DFT results

Formula	Space group	Case	Method	Remark	Result
β-TaNO	P21/c	(001) surface, 5.2 Å film	vdW-DF-C09	-	ionization potential 6.3 eV
monoclinic ordered Ge₀.₅Si₂.₅N₄	Pm, monoclinic	-	PET-OMAD-S (machine-learned potential)	-	average volume per atom 11 Å^3/atom
hexagonal MoSeTe	P6₃mc, hexagonal	atomically thin sheet, 2 layers	PBE+D3(BJ)	doubtful	ionization potential 5.4 eV
ZrO2	-	(001) film, about 8 Å thick	GGA-PBEsol	-	CBM depth below vacuum 3.3 eV
monoclinic Ge₂Si	P2₁/m, monoclinic	P_Si, 1 in 8	r²SCAN	doubtful: it includes the strain energy of another functional's geometry	substitution energy 0.4 eV
orthorhombic NaSn₂(100) surface	Fmmm, orthorhombic	4.7 Å film	GGA-PBEsol	-	surface formation energy 0.3 J/m²
γ-LiAlO₂	-	Ga_Al, 1 in 8	GGA-PBEsol	-	substitution energy 2.8 eV
L10 PdZn	-	Zn_Pd[0], 32-atom cell	GGA-PBEsol	-	electronic DOS in a window of about ±0.4 eV centered on the Fermi energy 0.290 states/eV per atom
tetragonal MoGeSi	I4mm, tetragonal	V_Ge[0], 27-atom cell, from the pure elements	GGA-PBEsol	-	E_form 2.8 eV
Zn8S6SeTe	Cm	-	GGA-PBE	-	harmonic average of the effective mass of holes over crystal directions 0.349 m₀
monoclinic ordered Ta₀.₇₅Nb₀.₂₅P	C2, monoclinic	-	GGA-PBEsol	-	Nb–neighbour distance averaged over the 6 closest atoms 2.518 Å; Ta–neighbour distance averaged over the 6 closest atoms 2.518 Å
trigonal LiFeSSe(112̄0) surface	P3m1, trigonal	7.0 Å film	DFT-LDA	doubtful	electronic DOS in a window of about ±0.2 eV centered on the Fermi energy 0.774 states/eV per atom